Calculated properties

Compound; System; Theory; Remark; Result
anatase TiO2 with 2 Sn for Ti in 8 formula units; one quasi-random cell, stress-free, space group C2/m; r2SCAN+rVV10; not checked against measurements; "share of O in the valence band edge 0.95; share of Ti in the conduction band edge 0.98"
Ca-doped BaZrO₃ perovskite (2 Ca replacing Ba per 8 f.u.); one quasi-random cell, stress-free, space group Pmm2; r2SCAN+rVV10; not checked against measurements; "share of O in the valence band edge 0.97; share of Zr in the conduction band edge 0.88; share of Ba in the conduction band edge 0.05"
anatase TiO2 with 1 Ca for Ti and 2 Ta for Ti in 8 formula units; lowest arrangement found, stress-free, space group P1; r2SCAN+rVV10; not checked against measurements; "share of O in the valence band edge 0.97; share of Ti in the conduction band edge 0.88; share of Ta in the conduction band edge 0.08"
perovskite BaTiO3 with 2 Ta for Ti and 1 Ba vacancy in 8 formula units; lowest arrangement found, stress-free, space group Cm; r2SCAN+rVV10; not checked against measurements; "share of O in the valence band edge 0.99; share of Ti in the conduction band edge 0.67; share of Ta in the conduction band edge 0.28"
rutile TiO2 with 2 Al for Ti and 1 O vacancy in 8 formula units; lowest arrangement found, (110) film strained 50% of the way to the lattice of MoO2, space group Cm; r2SCAN+rVV10; not checked against measurements; "share of O in the valence band edge 0.96; share of Ti in the conduction band edge 0.88; share of O in the conduction band edge 0.10"
anatase TiO₂:In,W (2 In and 1 W at Ti sites, 8-formula-unit cell); relaxed to zero stress, lowest-energy configuration sampled, SG P1; r2SCAN+rVV10; not checked against measurements; "share of O in the valence band edge 0.95; share of Ti in the conduction band edge 0.97"
perovskite CaTiO3 with 2 Nb for Ti and 1 Ca vacancy in 8 formula units; lowest arrangement found, stress-free, space group P1; r2SCAN+rVV10; not checked against measurements; "share of O in the valence band edge 0.96; share of Ti in the conduction band edge 0.75; share of Nb in the conduction band edge 0.17; share of O in the conduction band edge 0.06"
Ba-doped SrTiO₃ perovskite (1 Ba replacing Sr per 4 f.u.); epitaxial (110) film, misfit strain 0%, Pm symmetry; r2SCAN+rVV10; "not checked against measurements; for one orientation of the dopants"; "share of O in the valence band edge 0.99; share of Ti in the conduction band edge 0.92; share of O in the conduction band edge 0.05"
Be-substituted rocksalt MgO (4 Be_Mg per 16-f.u. cell); disorder represented by one quasirandom cell (P1), (001) film with both in-plane strains at +2%; r2SCAN+rVV10; not checked against measurements; "share of O in the valence band edge 0.97; share of O in the conduction band edge 0.51; share of Mg in the conduction band edge 0.34; share of Be in the conduction band edge 0.15"
rutile cell of 8 TiO₂ formula units in which 1 Al and 1 Ta occupy Ti sites; most energetically favorable configuration examined, (110) film with +2% biaxial misfit strain, symmetry P1; r2SCAN+rVV10; "not checked against measurements; for one orientation of the dopants"; "share of O in the valence band edge 0.99; share of Ti in the conduction band edge 0.93"
coherent periodic TiO₂/GeO₂ multilayer in the anatase structure with (001)-oriented layers; alternating 2 and 2 cation layers, stress-free, space group P21/m; r2SCAN+rVV10; not checked against measurements; "share of O in the valence band edge 0.97; share of Ti in the conduction band edge 0.98"
Ruddlesden-Popper-type Sr₃Ti₂O₇; (001) epitaxial film at a biaxial misfit strain of -1%, I4/mmm phase; r2SCAN+rVV10; not checked against measurements; "share of O in the valence band edge 0.98; share of Ti in the conduction band edge 0.94"
perovskite phase of DyAlO₃; fully relaxed, space group Pnma; r2SCAN+rVV10; "not checked against measurements; 4f levels left out"; "share of O in the valence band edge 0.90; share of Dy in the valence band edge 0.09; share of Dy in the conduction band edge 0.83; share of O in the conduction band edge 0.17"
(111) superlattice composed of the perovskites SrTiO₃ and BaTiO₃; 3 and 1 cation planes in turn, stress-free, space group Cm; r2SCAN+rVV10; not checked against measurements; "share of O in the valence band edge 0.99; share of Ti in the conduction band edge 0.92; share of O in the conduction band edge 0.05"
anatase TiO2 with 1 Ga for Ti and 1 Ta for Ti in 8 formula units; lowest arrangement found, stress-free, space group P-42m; r2SCAN+rVV10; not checked against measurements; "share of O in the valence band edge 0.97; share of Ti in the conduction band edge 0.98"
rutile TiO2; (110) film strained 25% of the way to the lattice of WO2, space group Imma; r2SCAN+rVV10; not checked against measurements; "share of O in the valence band edge 0.95; share of Ti in the valence band edge 0.05; share of Ti in the conduction band edge 0.96"
perovskite phase of YScO₃; fully relaxed, space group Pnma; r2SCAN+rVV10; not checked against measurements; "share of O in the valence band edge 0.95; share of Sc in the conduction band edge 0.80; share of Y in the conduction band edge 0.12; share of O in the conduction band edge 0.08"
germanium-alloyed rutile TiO₂ containing 1 Ge in place of Ti per 8 formula units; (110) epitaxial film at a biaxial misfit strain of 0%, C2/m phase; r2SCAN+rVV10; "not checked against measurements; for one orientation of the dopants"; "share of O in the valence band edge 0.98; share of Ti in the conduction band edge 0.91; share of O in the conduction band edge 0.06"
perovskite phase of LaLuO₃; (001) epitaxial film at a biaxial misfit strain of -3%, P21/m phase; r2SCAN+rVV10; "not checked against measurements; 4f levels left out"; "share of O in the valence band edge 0.91; share of Lu in the valence band edge 0.08; share of La in the conduction band edge 0.65; share of Lu in the conduction band edge 0.32"
Zr-doped SrTiO₃ perovskite (1 Zr replacing Ti per 4 f.u.); film orientation: (111), biaxial strain: -2%, SG: P1; r2SCAN+rVV10; "not checked against measurements; for one orientation of the dopants"; "share of O in the valence band edge 0.97; share of Ti in the conduction band edge 0.95"
rutile-phase TiO₂ containing 2 Al in place of Ti and 1 vacant O site per 8 formula units; most stable configuration found, cell and ions fully relaxed, Cm symmetry; r2SCAN+rVV10; "not checked against measurements; a lower form of the rutile cell exists"; "share of O in the valence band edge 0.98; share of Ti in the conduction band edge 0.89; share of O in the conduction band edge 0.09"
perovskite-type SrTiO₃ with 2 Na on the Sr sublattice and 1 vacancy on the O sublattice per 4 formula units; most stable configuration found, cell and ions fully relaxed, Cm symmetry; r2SCAN+rVV10; not checked against measurements; "share of O in the valence band edge 0.98; share of Ti in the conduction band edge 0.94; share of O in the conduction band edge 0.05"
perovskite phase of SrTiO₃; (001) film coherently strained to SrRuO₃, space group Cc; r2SCAN+rVV10; "not checked against measurements; its symmetry isn't settled"; "share of O in the valence band edge 0.98; share of Ti in the conduction band edge 0.94"
superlattice built from repeated rutile TiO₂/ZrO₂ (001) bilayers; alternating 2 and 1 cation layers, stress-free, space group C2/c; r2SCAN+rVV10; "not checked against measurements; the rutile cell can't hold a distortion that may lower it; its symmetry isn't settled"; "share of O in the valence band edge 0.99; share of Ti in the conduction band edge 0.94"